Calculated properties

With GGA-PBEsol, we obtain for B20 CrGe (P213) (+1.5% uniaxial strain along [111], other dimensions held) a magnetic moment of 0.39 μB/atom. With GGA-PBEsol, we obtain for rhombohedral Gd₆TaO₁₂ (R3̄, no. 148) a magnetic moment of 2.16 μB/atom. Calculations on monoclinic MnNi₂ (C2/m, no. 12) (uniaxially strained by +1.5% along [010]) with N12 yield a magnetic moment of 0.00 μB/atom. With r²SCAN, we obtain for monoclinic Cr₂TaNbC₄ (P2/m, no. 10) a magnetic moment of 0.57 μB/atom. Calculations on rhombohedral Y₂MnZrS₆ (R3, no. 146) (++− spin pattern) with DFT-LDA yield a magnetic moment of 0.17 μB/atom. Calculations on AgFeO2 (P63/mmc) (spins up-up-down-down) with r²SCAN yield a magnetic moment of 0.00 μB/atom. With rVV10, we obtain for C14H24N2NiO15P4 (C2/c) (-1% biaxial strain in the (001) plane) a magnetic moment of 0.03 μB/atom. Calculations on tetragonal Ti₂Nb₂AgCu₅ (P4mm, no. 99) with WC yield a magnetic moment of 0.05 μB/atom.